At the RPBE level, Ta₄AlC₃ MAX phase (remark: the same as without the splitting, since it is a metal in RPBE) shows a highest phonon frequency as q → 0 including the nonanalytic term of 660 1/cm. At the HSE level, tungsten(VI) oxytetrachloride (WOCl₄) (I4, tetragonal) shows a highest phonon frequency as q → 0 including the nonanalytic term of 966 1/cm. According to GGA-PBEsol, zinc chromite (ZnCr₂O₄) (Fd3̄m, cubic) has a highest phonon frequency as q → 0 including the nonanalytic term of 668 1/cm. According to AM05, alpha-tin (Fd3̄m, cubic) (remark: the same as without the splitting, since it has no polar mode) has a highest phonon frequency as q → 0 including the nonanalytic term of 179 1/cm. As measured, it has a zone-centre LO phonon of 6 THz (α (diamond type)). According to GGA-PBE, ZrSnS₃ (Pnma, orthorhombic) has a highest phonon frequency as q → 0 including the nonanalytic term of 321 1/cm. According to LAK, hexagonal copper monosulfide (remark: the same as without the splitting, since it is a metal in LAK) has a highest phonon frequency as q → 0 including the nonanalytic term of 459 1/cm. At the PBE0 level, K3YF6 (P21/c) shows a highest phonon frequency as q → 0 including the nonanalytic term of 464 1/cm.